Computed values

HSE06 run on germane in P212121, no. 19 finished: calculated band gap = 7.06 eV
HSE06 run on AgBa2F2LiTe2 in P-4m2, no. 115 finished: calculated band gap = 2.93 eV
r²SCAN run on Hf4ScGaN2 in P-6m2, -1% uniaxial strain along [1-100] finished: calculated band gap = 0.00 eV
DD-r2SCANH run on AlB4N5 in I-4, no. 82, uniaxial strain ε = +1.5% along [001] finished: calculated band gap = 5.97 eV
HSE06+D3(BJ) run on SnTe10Zr4 in C2/m, no. 12 finished: calculated band gap = 0.00 eV
r2SCAN+D3(BJ) run on C5H10N10O2 in P-1, no. 2 finished: calculated band gap = 3.59 eV
HSEsol run on Cd2Se3Sn2Te in C2/m, no. 12 finished: calculated band gap = 0.00 eV
HSE06 run on Cu2Se3Si in Cc, no. 9, +3% (100) biaxial strain finished: calculated band gap = 1.21 eV
HSE06 run on CdPb2S6Sn3 in C2/m, no. 12, uniaxial strain ε = -3% along [100] finished: calculated band gap = 0.38 eV
B3PW91 run on B2NP in Cmm2, no. 35, Pmm2 ordering, 67% unlike pairs finished: calculated band gap = 1.84 eV
HSE06 run on GeLi2S4Zn in Ama2, no. 40 finished: calculated band gap = 3.73 eV; vs expt.: GeLi2S4Zn (α, orthorhombic): band gap = 4.07 eV
HSE06 run on GaKS4Si in I-4, no. 82, I-4 ordering, 100% unlike pairs finished: calculated band gap = 4.36 eV
r²SCAN run on ordered Ga0.625Al0.375Sb in Amm2, no. 38 finished: calculated band gap = 0.88 eV
PBEsol+SOC run on Al2Ca2Li5 in P4/mmm, no. 123 finished: calculated band gap = 0.00 eV
HSE06 run on Ca2IrO4 in I4/mmm, no. 139 (remark: doubtful: the cell isn't fully relaxed) finished: calculated band gap = 0.00 eV
HSE06 run on CdPb4Te5 in C2/m, no. 12, 1.5 GPa finished: calculated band gap = 0.66 eV